{"compound": "CuNbMo14", "space_group": "Cmmm, #65", "method": "SG4", "DOS near EF (about ±0.4 eV) [states/eV per atom]": 0.681}
{"compound": "Nb2RuIrO8", "space_group": "Imm2", "method": "PBEsol", "DOS near EF (about ±0.4 eV) [states/eV per atom]": 0.316, "spin polarisation in the vicinity of the Fermi level [%]": -18.65, "largest local spin magnetic moment μ_spin [μB]": 0.531}
{"compound": "SrFeN2", "space_group": "Cmce, #64", "system": "under biaxial strain of +0.75% in the (100) plane", "method": "r2SCAN", "DOS near EF (about ±0.4 eV) [states/eV per atom]": 0.606, "E_strained − E_unstrained [meV atom⁻¹]": 0.901, "mean in-plane normal stress in the tension-positive convention [GPa]": 1.581}
{"compound": "Zr2FeIn3", "space_group": "P63/mmc", "method": "HSE06", "remark": "not the ground state", "DOS near EF (about ±0.4 eV) [states/eV per atom]": 0.457, "spin polarisation in the vicinity of the Fermi level [%]": -19.34}
{"compound": "ZrMoSi", "space_group": "Pnma", "system": "-1% biaxial strain in the (100) plane", "method": "PBEsol", "DOS near EF (about ±0.4 eV) [states/eV per atom]": 0.467, "E_strained − E_unstrained [meV atom⁻¹]": 3.563, "mean in-plane normal stress in the tension-positive convention [GPa]": -3.394}
{"compound": "W2Re2S3Te5", "space_group": "P3m1, #156", "method": "rVV10", "DOS near EF (about ±0.4 eV) [states/eV per atom]": 0.445, "spin polarisation in the vicinity of the Fermi level [%]": 5.33, "largest local spin magnetic moment μ_spin [μB]": 0.246}
{"compound": "ScGa2Sb3As6", "space_group": "P3m1", "method": "r2SCAN-L", "DOS near EF (about ±0.4 eV) [states/eV per atom]": 0.348}
{"compound": "V4Rh4As3P", "space_group": "Pm, #6", "method": "HSE06", "DOS near EF (about ±0.4 eV) [states/eV per atom]": 0.259, "spin polarisation in the vicinity of the Fermi level [%]": -23.92, "largest local spin magnetic moment μ_spin [μB]": 2.163}
{"compound": "HfCoSi", "space_group": "Pnma, #62", "system": "under biaxial strain of +2.4% in the (001) plane, other dimensions fixed", "method": "BLYP", "DOS near EF (about ±0.4 eV) [states/eV per atom]": 0.701}
{"compound": "AuCu3-type ScGa3", "method": "LDA", "DOS near EF (about ±0.4 eV) [states/eV per atom]": 0.366}
{"compound": "Cu2MnGeSe4", "space_group": "Pmn2_1, #31", "method": "PBEsol", "DOS near EF (about ±0.4 eV) [states/eV per atom]": 0.180, "spin polarisation in the vicinity of the Fermi level [%]": -17.22, "largest local spin magnetic moment μ_spin [μB]": 4.078}
{"compound": "Zr3RuSi3", "space_group": "C2/m", "method": "PBEsol", "DOS near EF (about ±0.4 eV) [states/eV per atom]": 0.495}
{"compound": "Sn2Ta2S5Se3", "space_group": "P3m1, #156", "system": "under 3 GPa pressure", "method": "rev-vdW-DF2", "DOS near EF (about ±0.4 eV) [states/eV per atom]": 0.327}
{"compound": "V3SbRh12", "space_group": "Im-3m, #229", "method": "mBEEF", "DOS near EF (about ±0.4 eV) [states/eV per atom]": 0.633}
{"compound": "Fe3Mn2Pt4Ni3", "space_group": "P2/m", "method": "HSE06", "remark": "not the ground state", "DOS near EF (about ±0.4 eV) [states/eV per atom]": 0.247, "spin polarisation in the vicinity of the Fermi level [%]": -17.01, "largest local spin magnetic moment μ_spin [μB]": 4.020}
{"compound": "CaCu4SbAs", "space_group": "Cmmm", "method": "PBEsol", "DOS near EF (about ±0.4 eV) [states/eV per atom]": 0.247}
{"compound": "USbBi", "space_group": "P4/nmm, #129", "system": "under biaxial strain of +2.4% in the (001) plane", "method": "PBEsol", "DOS near EF (about ±0.4 eV) [states/eV per atom]": 2.342, "largest local spin magnetic moment μ_spin [μB]": 2.050, "E_strained − E_unstrained [meV atom⁻¹]": 17.64, "mean in-plane normal stress in the tension-positive convention [GPa]": 3.965}
{"compound": "MnPd5", "space_group": "Amm2, #38", "system": "ε = +1.5% along [100], all other strain components zero", "method": "HSE06", "DOS near EF (about ±0.4 eV) [states/eV per atom]": 0.734, "spin polarisation in the vicinity of the Fermi level [%]": -20.11, "largest local spin magnetic moment μ_spin [μB]": 4.494}
{"compound": "Sr4Ag6AlGa", "space_group": "Fmm2, #42", "method": "r2SCAN", "DOS near EF (about ±0.4 eV) [states/eV per atom]": 0.537}
{"compound": "TaCoSe2", "space_group": "P21/c", "system": "at 6 GPa", "method": "LDA", "DOS near EF (about ±0.4 eV) [states/eV per atom]": 0.685}
{"compound": "SnW2S8", "space_group": "P-3m1", "method": "rev-vdW-DF2", "DOS near EF (about ±0.4 eV) [states/eV per atom]": 0.562}
{"compound": "Al2TaC2", "space_group": "C2/c, #15", "method": "TASK", "DOS near EF (about ±0.4 eV) [states/eV per atom]": 0.223}
{"compound": "AgAu5In4Sb4", "space_group": "P-1, #2", "system": "under biaxial strain of +1.5% in the (100) plane", "method": "mBEEF", "DOS near EF (about ±0.4 eV) [states/eV per atom]": 0.379}
{"compound": "NiPd3Au2Sn8", "space_group": "Pm", "method": "HSE06", "DOS near EF (about ±0.4 eV) [states/eV per atom]": 0.306}